With mBEEF, we obtain for Ti substituting for Si in CuSiO3 [Pmma] (12.5% Ti) (remark: not the ground state) a net spin moment of the cell of 8 μB and a largest spin moment on one atom of 0.716 μB.